Computed values

With rVV10, we obtain for orthorhombic In2GeCl2Br2 in Immm a formation energy from the elements of -1.0 eV atom⁻¹.
Calculations on cubic lanthanum zirconium nitride (LaZr3N4) in Pm-3m with DFT-LDA yield a formation energy from the elements of -1.8 eV atom⁻¹.
With PBEsol+D3, we obtain for tetragonal magnesium zinc telluride (MgZnTe2) in P-4m2 a theoretical band gap of 1.5 eV.
With PBEsol+SOC, we obtain for tetragonal lanthanum copper phosphide (LaCuP2) in I-4m2 an average DOS within approximately ±0.2 eV of the Fermi level of 0.219 states/eV per atom.
Calculations on orthorhombic intermetallic La2Ir2Ni in Immm with PET-OMat-S (machine-learned potential) yield a formation energy from the elements of -0.6 eV atom⁻¹.
Calculations on tetragonal ScMnAsO in P4/nmm (under biaxial strain of +1% in the (001) plane, other dimensions fixed) with DFT (PBEsol) (remark: without LO-TO splitting) yield a maximum zone-center phonon frequency (no LO-TO splitting) of 538 cm⁻¹.
With DFT-LDA, we obtain for tetragonal intermetallic ZrAuAl2 in P4/mmm (remark: without LO-TO splitting) a maximum zone-center phonon frequency (no LO-TO splitting) of 329 cm⁻¹.
Calculations on hexagonal intermetallic VIrNi in P63/mmc with mBEEF yield an average volume per atom of 12 Å^3/atom.
With DFT (PBEsol), we obtain for Ni2Cu2InSn in I4mm a B_0 of 134 GPa.
With DFT-LDA, we obtain for CdMgSe2 in P4/mmm (on the lattice of CdMgS2) a theoretical band gap of 0.0 eV.
With optB86b-vdW, we obtain for rhombohedral SiSTe in R-3m (+1.5% biaxial strain parallel to (0001)) an average DOS within approximately ±0.2 eV of the Fermi level of 0.376 states/eV per atom, an E_strain of 5.144 meV/atom and a direction-averaged in-plane stress σ_ip (positive for tension) of 2.334 GPa.
With RS-DDH, we obtain for rhombohedral sodium lithium calcium phosphide (Na2Li2CaP2) in R-3m (-2.4% [1-100] uniaxial strain) a theoretical band gap of 2.0 eV.
With DFT (PBEsol), we obtain for orthorhombic intermetallic Mg2La3Zn in Cmmm an intrinsic resistivity at 300 K of 69 μΩ-cm.
With optB88-vdW, we obtain for hexagonal GeCu in P63/mmc an average volume per atom of 16 Å^3/atom.
Calculations on cubic intermetallic SrNbOsGa in F-43m with PET-MAD-S 1.6+D3(BJ) (machine-learned potential) (remark: without LO-TO splitting) yield a maximum zone-center phonon frequency (no LO-TO splitting) of 224 cm⁻¹.
Calculations on CuAl2-type Ta2Ni (under biaxial strain of +3% in the (001) plane, other dimensions fixed) with DFT (r2SCAN) (remark: without LO-TO splitting) yield a maximum zone-center phonon frequency (no LO-TO splitting) of 333 cm⁻¹.
Calculations on tetragonal intermetallic RuPtAl2 in P4/mmm with HSEsol (remark: without LO-TO splitting) yield a maximum zone-center phonon frequency (no LO-TO splitting) of 347 cm⁻¹.
Calculations on MgBe7S5Se3 in P3m1 with PET-OMat-S+D3(BJ) (machine-learned potential) yield a polycrystalline shear modulus in the Voigt-Reuss-Hill approximation of 43.80 GPa, a Young's modulus (Voigt–Reuss–Hill average) of 112.1 GPa, a second-order elastic constant C11 of 158.1 GPa, a second-order elastic constant C12 of 51.57 GPa, a second-order elastic constant C13 of 39.19 GPa and a second-order elastic constant C33 of 189.8 GPa.
With DFT (PBEsol), we obtain for tetragonal intermetallic Zr2ZnAl in P4/mmm an average DOS within approximately ±0.2 eV of the Fermi level of 0.809 states/eV per atom, a Fermi velocity averaged over the Fermi surface of 3.381 10⁵ m/s, a polycrystalline shear modulus in the Voigt-Reuss-Hill approximation of 45.87 GPa, a Young's modulus (Voigt–Reuss–Hill average) of 120.9 GPa, a second-order elastic constant C11 of 138.7 GPa and a second-order elastic constant C12 of 100.7 GPa.
Calculations on Sc2GeTe in R-3m with hybrid DFT (HSE06) yield a theoretical band gap of 0.0 eV.
Calculations on tetragonal Ga8NP7 in P-4m2 with HSE12 yield a theoretical band gap of 1.7 eV.
With DFT (PBEsol), we obtain for tetragonal SrCuSeF in P4/nmm (+2% [110] uniaxial strain, lateral dimensions fixed) (remark: without LO-TO splitting) a maximum zone-center phonon frequency (no LO-TO splitting) of 298 cm⁻¹.
Calculations on Ti2NbSi2 in P4/mbm with DFT-LDA yield an average volume per atom of 15 Å^3/atom.
Calculations on monoclinic titanium niobium boride (TiNb3B4) in Cm with MS-PBEl yield an average DOS within approximately ±0.2 eV of the Fermi level of 0.277 states/eV per atom.